Computed values

Within r²SCAN+SOC, the neutral point defect V_Y (next to 3 Si and 3 Te) in Y6Si2SbTe3 in P-1, triclinic (36-atom cell, from the pure elements) (remark: doubtful: it includes the strain energy of another functional's geometry) is found to have a formation enthalpy of 4.44 eV. Within DFT-r2SCAN, the neutral point defect Nb_P (site 2 of 5) in Ta3Nb3AsP5 in P1, triclinic (48-atom cell, from the pure elements) is found to have a formation enthalpy of 4.83 eV. Within DFT-HSE06, the neutral point defect H_i in TiNbMo6 in Amm2, orthorhombic (32-atom cell, from the pure elements) (remark: doubtful: it includes the strain energy of another functional's geometry) is found to have a formation enthalpy of -0.15 eV. A neutral In-on-Au antisite in Au2Cu3InSn6 in R-3 (24-atom cell, from the pure elements) was studied in r²SCAN+SOC (remark: doubtful: it includes the strain energy of another functional's geometry), where its formation enthalpy equals 0.64 eV. Within DFT-PBEsol, the neutral point defect v_Co (site 2 of 2) in VCo4Al5 in P4/mmm, tetragonal (40-atom cell, from the pure elements) is found to have a formation enthalpy of 1.38 eV. Within r²SCAN+D3(BJ), the neutral point defect V_Pt (next to 3 Se and 3 Te) in PtSeTe in P-3m1, trigonal (36-atom cell, from the pure elements) is found to have a formation enthalpy of 2.25 eV. The neutral point defect V_Cd (next to 4 Te) in Cd5S2Te3 in Imm2, orthorhombic (30-atom cell, from the pure elements) was studied in PET-OMAD-S (machine-learned potential), where its formation enthalpy equals 2.19 eV. The neutral point defect v_Al in MgV4AlC2 in P-6m2, hexagonal (32-atom cell, from the pure elements) was studied in SevenNet-0 (machine-learned potential), where its formation enthalpy equals 2.14 eV. Within DFT-HSE06, the neutral point defect V_Co in W3CoB3 in Cmcm, orthorhombic (42-atom cell, from the pure elements) (remark: doubtful: it includes the strain energy of another functional's geometry) is found to have a formation enthalpy of 1.12 eV. The neutral point defect V_N (site 3 of 6) in Ga2AlN3 in Pm, monoclinic (24-atom cell, from the pure elements) was studied in LAK (remark: doubtful: it includes the strain energy of another functional's geometry), where its formation enthalpy equals 4.46 eV. Within DFT-PBEsol, the neutral point defect In_As in In2Ga2AsSb3 in Amm2, orthorhombic (32-atom cell, from the pure elements) is found to have a formation enthalpy of 1.22 eV. The neutral point defect V_Te (site 2 of 3) in Pt3PdTe8 in C2/m, monoclinic (36-atom cell, from the pure elements) was studied in DFT-r2SCAN, where its formation enthalpy equals 1.72 eV. A neutral Mg vacancy in Mg2LaNi9 in R-3m (36-atom cell, from the pure elements) was studied in DFT-HSE06 (remark: doubtful: it includes the strain energy of another functional's geometry), where its formation enthalpy equals 2.47 eV. The neutral point defect Bi_Ni in Ni3In2Bi in P-6m2, hexagonal (36-atom cell, from the pure elements) was studied in DFT-r2SCAN, where its formation enthalpy equals 3.73 eV. A neutral Ni vacancy (next to 6 Fe and 6 Ni) in Fe2Ni7 in P-31m (27-atom cell, Ni-rich) was studied in r²SCAN+rVV10 (remark: doubtful: it includes the strain energy of another functional's geometry), where its formation enthalpy equals 1.91 eV. Within BEEF-vdW, the neutral point defect V_S (next to 5 Ba and 1 Sn) in Ba3SnS4 in Pmm2, orthorhombic (32-atom cell, from the pure elements) (remark: doubtful: it includes the strain energy of another functional's geometry) is found to have a formation enthalpy of 3.97 eV.